Calculated properties

Si(110) with H termination away from the reaction site, reaction Si4H10(g) → Si2H5* + Si2H5* (dissociative adsorption) at two bonded surface atoms (bare Si and bare Si), 1.25 nm² slab cell by RPBE//r2SCAN+rVV10 (remark: r2SCAN+rVV10 missed its lab check on barriers; a lower path may exist; crowded by its periodic images) → Ea from the adsorbed state 0.56 eV, ΔETS with reactants at infinite separation as reference 0.94 eV, reverse barrier 2.14 eV, overall energy barrier (largest rise from any state to a later one) 0.94 eV
bare InP(110) surface, etch step NF3(g) → F (on 1 In) + NF2 (on 1 P) (NF3 breaking its N-F bond), lateral cell area of 1.47 nm² by r2SCAN+rVV10 (remark: not checked against measurements) → Ea from the adsorbed state 0.08 eV, saddle-point energy relative to the separated reactants -0.19 eV, reverse barrier 1.97 eV, overall barrier (largest rise from any state to a later one) 0.08 eV
α-AlF₃(011̄2), five-coordinated site, ligand transfer F* + SnCl4 → Cl* + SnFCl3, which hands Cl to a top Al atom (originally bonded to 5 F), lateral cell area of 1.92 nm² by ωB97M-V//r2SCAN+rVV10 (remark: r2SCAN+rVV10 missed its lab check on barriers; no saddle was found; the ligand ends on another atom) → Ea from the adsorbed state 2.04 eV
amorphous SiO2 with 4.1 Si-CH3 per nm², reaction RuO4 → RuO4* (with its Ru=O added across a bond of the surface's Si, which opens), 1.45 nm² cell by rev-vdW-DF2//r2SCAN+rVV10 (remark: r2SCAN+rVV10 missed its lab check on barriers; a lower, reacted state exists; may include the release of crowding strain; one patch of a glass that a learned potential made; the slab may have a lower form) → activation barrier relative to the adsorbed state 1.80 eV
Si₀.₅Ge₀.₅(100)-(2×1) slab with every dimer atom bonded to a single F, etch step (*Ge)2(*SiF)GeF + HF(g) → (*Ge)2GeF2 + *SiHF (HF breaking the Ge-Si dimer bond), lateral cell area of 1.22 nm² by HSE06-D3(BJ)//r2SCAN+rVV10 (remark: r2SCAN+rVV10 missed its lab check on barriers; one random arrangement of the alloy) → Ea from the adsorbed state 1.58 eV, saddle-point energy relative to the separated reactants 1.25 eV, reverse barrier 1.89 eV
amorphous TiO2 with 4.1 OH per nm², reaction O-H* + MoO2(acac)2 → O-MoO2(acac)* + Hacac (MoO2(acac)2 = bis(acetylacetonato)dioxomolybdenum), 1.46 nm² cell by rev-vdW-DF2//r2SCAN+rVV10 (remark: r2SCAN+rVV10 missed its lab check on barriers; a lower path may exist; a lower, reacted state exists; one patch of a glass that a learned potential made; the saddle may be that of another motion) → activation barrier relative to the adsorbed state 0.83 eV
fluorinated monoclinic HfO2(-111), with 18.3 F per nm², ligand transfer F* + AlCl3 → Cl* + AlFCl2, which hands Cl to a top Hf atom (originally bonded to 5 F and 3 O), 1.31 nm² cell by ωB97M-V//r2SCAN+rVV10 (remark: r2SCAN+rVV10 missed its lab check on barriers; no saddle was found; other bonds change too; the starting site has a lower form; the surface is metastable, as it has a lower form) → Ea from the adsorbed state 1.66 eV
pristine Ru(0001), reaction WCl5 → WCl3* + Cl* + Cl* (in which further bonds part too), lateral cell area: 1.01 nm² by optB88-vdW//r2SCAN+rVV10 (remark: r2SCAN+rVV10 missed its lab check on barriers) → activation barrier relative to the adsorbed state 0.17 eV, ΔE‡ relative to the separated reactants -4.41 eV
bare W(110), reaction H2 → H* + H* (dissociative adsorption), 1.13 nm² cell by rev-vdW-DF2//r2SCAN+rVV10 (remark: r2SCAN+rVV10 missed its lab check on barriers) → Ea from the adsorbed state 0.06 eV, ΔETS with reactants at infinite separation as reference -0.36 eV, reverse barrier 1.08 eV
fluorinated α-Al₂O₃(0001) with 15.3 F/nm², ligand transfer F* + SiCl4 → Cl* + SiFCl3, which hands Cl to a top Al atom (originally bonded to 3 O and 3 F; already with 1 Cl in place of as many F), lateral cell area of 1.37 nm² by ωB97M-V//r2SCAN+rVV10 (remark: r2SCAN+rVV10 missed its lab check on barriers; a higher saddle may lie on the way; a surface atom is also pulled from its site) → Ea from the adsorbed state 2.83 eV, saddle-point energy relative to the separated reactants 2.47 eV, ETS − E_products(ads) 0.99 eV, overall barrier including desorption (largest rise from any state to a later one) 2.83 eV
pristine Mo(110), reaction [C5H7O2]* + MoCl5 → Cl* + [C5H7O2]MoCl4* at a full inhibitor layer of acetylacetone (enol) (bound by Hacac → C5H7O2* + ½ H2; 3.3 per nm²), lateral cell area: 1.54 nm² by rev-vdW-DF2//r2SCAN+rVV10 (remark: not checked against measurements; from a constrained structure, not a true saddle; the adsorbed precursor is ionized, so this holds only at about one per cell) → activation barrier relative to the adsorbed state 1.39 eV
β-Si3N4(0001) with 6.0 NH2 and 6.0 NH per nm², etch step (*N)2(*NH)SiF + H2O(g) → (*N)2SiF(OH)···*NH2 (H2O adding across the Si-N back bond (to *NH); biaxially strained by +2%), 1.56 nm² cell by rev-vdW-DF2//r2SCAN+rVV10 (remark: r2SCAN+rVV10 missed its lab check on barriers) → Ea (from the adsorbed state) 1.51 eV, saddle-point energy relative to the separated-reactant asymptote 1.11 eV, reverse barrier 0.58 eV